First-principles data

Q: What does HSE06 on r²SCAN geometries give for an O atom (bonded to 1 In and 3 Zn; 3.32 Å from the defect) at interstitial H (charge -1; as a hydroxyl; nearest metals Zn at 2.3 Å, Zn at 2.5 Å, Ga at 2.6 Å, Zn at 2.6 Å and Ga at 2.7 Å) in am-InGaZnO4 (remark: such values missed their lab check; a learned potential made the glass; metals trap two of the electrons, and in HSE06 such forms are almost never as stable as charge +1; the sign means little, as η is near 1)?
A: The ¹⁷O NMR quadrupolar coupling parameter C_Q is -2.48 MHz.

Task: estimate the HSE06 on r²SCAN geometries result for an O atom (bonded to 2 Ga and 2 Zn; 3.27 Å from the defect) at an O vacancy holding one H (charge +1; as H on metal; the missing O was bonded to 1 Ga and 2 Zn; nearest metals Ga at 1.8 Å, Zn at 1.9 Å, Zn at 2.3 Å, Zn at 2.6 Å and Ga at 3.3 Å) in a-In–Ga–Zn–O with cation ratio In:Ga:Zn = 1:3:6 (remark: such values missed their lab check; a learned potential made the glass).
Answer: ¹⁷O NMR quadrupolar coupling parameter C_Q 3.13 MHz